Q: What does MACE-MPA-0 (machine-learned potential) give for hafnium germanate (#125)?
A: The modulus of rigidity (Hill average) is 79.04 GPa, the Young's modulus (Voigt–Reuss–Hill average) is 212.7 GPa, the ω_max(Γ) of the simulation cell is 756.9 cm⁻¹, the ν_H is 0.346, the longitudinal wave velocity of the polycrystalline aggregate is 6.322 km s⁻¹ and the shear sound speed (polycrystalline) is 3.071 km s⁻¹.

Q: What does BEEF-vdW give for the indium bismuth selenide In2BiSe (#12)?
A: The density of states N(E) averaged over approximately E_F ± 0.4 eV is 0.426 states/eV per atom.

Q: What does PET-OMat-S (machine-learned potential) give for CaScNi2Al4 intermetallic (#38)?
A: The bulk modulus B_0 is 82 GPa.

Q: What does DFT (LDA) give for substitutional Zn in diamond-cubic germanium (substitution level 1/54) (remark: doubtful: it includes the strain energy of another functional's geometry)?
A: The ΔE_sub is 0.97 eV.

Q: What does DFT-PBEsol give for IrCo2NiGa4 intermetallic (#166) (remark: without LO-TO splitting)?
A: The highest Γ-point phonon frequency is 229 cm⁻¹.

Task: estimate the hybrid DFT (HSE06) result for Sb substituting for P in GaAl3PAs3 (P3m1) (1 in 4).
Answer: computed largest gap near E_F 1.833 eV and computed ε(lowest unoccupied) − ε(highest occupied) 1.833 eV

Task: estimate the DFT-PBEsol result for a neutral Zn vacancy (6-fold site) in LaAu9Zn3 (P-1) (26-atom cell).
Answer: density of states N(E) averaged over approximately E_F ± 0.4 eV 0.343 states/eV per atom

Q: What does SOGGA give for the cerium iridium germanide CeIr2Ge2 (#129)?
A: The density of states N(E) averaged over approximately E_F ± 0.2 eV is 0.957 states/eV per atom, the spin polarisation near the Fermi level is 29.17 % and the highest spin moment of any atom is 0.401 μB.

Q: What does DFT (r2SCAN) give for the neutral H interstitial in Ba2GeNAs (#11) (40-atom supercell, referenced to the pure elements)?
A: The defect formation enthalpy ΔH_f is 0.21 eV.

Task: estimate the hybrid DFT (HSE06) result for Ni-site Cr in Ni2In3 intermetallic (#164) (substitution level 1/12).
Answer: density of states N(E) averaged over approximately E_F ± 0.4 eV 0.265 states/eV per atom, spin polarisation near the Fermi level 0.17 %, net μ_spin per cell 4.32 μB and highest spin moment of any atom 3.974 μB

Task: estimate the DFT-PBEsol result for the (001) surface of PdNiSn (P21/m) (12.4 Å film).
Answer: density of states N(E) averaged over approximately E_F ± 0.2 eV 0.436 states/eV per atom

Task: estimate the r2SCAN+SOC result for a neutral In-on-La antisite defect in ordered LaPd2In0.5Al1.5 (#21) (30 atoms/cell).
Answer: density of states N(E) averaged over approximately E_F ± 0.4 eV 0.550 states/eV per atom